{"compound": "CoV2", "space_group": "#225", "method": "GGA-PBE", "remark": "without LO-TO splitting", "highest zone-center phonon [cm-1]": 243}
{"compound": "CuAlTi2O6", "space_group": "R3", "system": "-2.25% biaxial strain in the (0001) plane, other dimensions held", "method": "GGA-PBEsol", "remark": "without LO-TO splitting", "highest zone-center phonon [cm-1]": 752}
{"compound": "HgTl2Te4", "space_group": "#82", "method": "PET-OMAD-S (machine-learned potential)", "remark": "without LO-TO splitting", "highest zone-center phonon [cm-1]": 144}
{"compound": "PbCaO2", "space_group": "#51", "method": "MACE-MPA-0 (machine-learned potential)", "remark": "without LO-TO splitting", "highest zone-center phonon [cm-1]": 295}
{"compound": "Ge2Sc2Te5", "space_group": "Cm", "method": "SevenNet-0 (machine-learned potential)", "remark": "without LO-TO splitting", "highest zone-center phonon [cm-1]": 179}
{"compound": "B1 SrS", "method": "r²SCAN", "remark": "without LO-TO splitting", "highest zone-center phonon [cm-1]": 185, "expt.": "zone-centre TO phonon = 194 cm⁻¹ (NaCl type)"}
{"compound": "HfZr2NbS8", "space_group": "#25", "method": "GGA-PBE", "remark": "without LO-TO splitting", "highest zone-center phonon [cm-1]": 376}
{"compound": "CuTe", "system": "isolated sheet", "method": "GGA-PBEsol", "remark": "without LO-TO splitting", "highest zone-center phonon [cm-1]": 219}
{"compound": "C15 HfZn2", "space_group": "#227", "method": "r²SCAN", "remark": "without LO-TO splitting", "highest zone-center phonon [cm-1]": 279}
{"compound": "TaIr3", "space_group": "Pm-3m", "system": "on the lattice of CrIr3", "method": "MACE-MPA-0 (machine-learned potential)", "remark": "without LO-TO splitting", "highest zone-center phonon [cm-1]": 218}
{"compound": "ordered Ge0.5Si0.5O2", "space_group": "#65", "system": "lattice parameters set to SnSiO4 values", "method": "rigid-ion Morse (force field)", "remark": "without LO-TO splitting", "highest zone-center phonon [cm-1]": 845}
{"compound": "Ru2GaP", "space_group": "#4", "method": "MACE-MPA-0 (machine-learned potential)", "remark": "without LO-TO splitting", "highest zone-center phonon [cm-1]": 373}